At the DD-PBE0 on HSE06 geometries level, Cu incorporated on the B sublattice in zinc blende BN (charge +1, spin 3/2, about Td symmetry, nucleus: N with 3 B at 1.54 Å and 1 Cu at 1.80 Å, 1.8 Å from the atom with the most spin, mean of 4 alike) shows an isotropic ¹⁴N hfcc of 5.92 MHz, a ¹⁴N anisotropic hyperfine constant b (A∥ = a + 2b) of 6.66 MHz, an e²Qq/h (¹⁴N) of 1.34 MHz and a Voronoi spin population of the atom of 0.376 electrons. At the r2SCAN on HSE06 geometries level, Ge on Al's site next to Si on Al's site in wurtzite AlN (P63mc) (charge -1, spin 1/2, about Cs symmetry, nucleus: N with 4 Al at 1.87 to 1.91 Å, 3.39 Å from the atom with the most spin, mean of 2 alike) (remark: this charge is never the stable one; in a test radical the isotropic part was over 25% off the all-electron value) shows an isotropic ¹⁴N hfcc of 11.2 MHz and a ¹⁴N anisotropic hyperfine constant b (A∥ = a + 2b) of 1.16 MHz. At the r2SCAN on HSE06 geometries level, P incorporated on the N sublattice next to Cd incorporated on the Ga sublattice in wurtzite GaN (charge 0, spin 1/2, about Cs symmetry, nucleus: N with 4 Ga at 1.94 to 1.96 Å, 3.17 Å from the atom with the most spin, mean of 2 alike) (remark: in a test radical the isotropic part was over 25% off the all-electron value) shows an isotropic ¹⁴N hfcc of 7.24 MHz and a ¹⁴N anisotropic hyperfine constant b (A∥ = a + 2b) of 2.69 MHz.